With r²SCAN+rVV10, we obtain for Ba2AlSbTe5 in Pnma a formation energy of -1.17 eV atom⁻¹.
Calculations on RaNiO3 in R-3m with r²SCAN+U yield a formation energy of -1.71 eV atom⁻¹.
Calculations on Ta4CrC4 in I4/m with r2SCAN yield a formation energy of -0.58 eV atom⁻¹.
Calculations on Ag₄Zn in Pnma with r2SCAN yield a formation energy of -0.01 eV atom⁻¹.
With r2SCAN, we obtain for Ti2TaGaH in P4/mmm a formation energy of -0.35 eV atom⁻¹.
Calculations on PbCdSiS₄ in Ama2 with r²SCAN+rVV10 yield a formation energy of -0.77 eV atom⁻¹.
Calculations on LaScPd₂SnTe in P4̄m2 with PBEsol yield a formation energy of -0.99 eV atom⁻¹.
With r2SCAN, we obtain for Ti₅Pt₅AlGe₂Si₂ in I4̄m2 a formation energy of -0.99 eV atom⁻¹.
With r2SCAN, we obtain for RbPt2Cd3 in P6/mmm a formation energy of -0.30 eV atom⁻¹.
With r2SCAN, we obtain for Cs₃NdSb₂O₆ in P3̄m1 a formation energy of -2.11 eV atom⁻¹.
With r²SCAN+D4, we obtain for mercury(I) nitrite (HgNO₂) in P2₁/c a formation energy of -0.22 eV atom⁻¹.
With r2SCAN, we obtain for BeAlBS₄ in I4̄ a formation energy of -0.95 eV atom⁻¹.
Calculations on Ti₃Ir₂ZnC in Fd3̄m with PBEsol yield a formation energy of -0.69 eV atom⁻¹.
Calculations on CaPo in Fm-3m with PBEsol yield a formation energy of -1.38 eV atom⁻¹.
With r²SCAN+rVV10, we obtain for K₂Ag₂ThSe₄ in C2/m a formation energy of -1.30 eV atom⁻¹.
Calculations on YMgSi in P6₃/mmc with r2SCAN yield a formation energy of -0.49 eV atom⁻¹.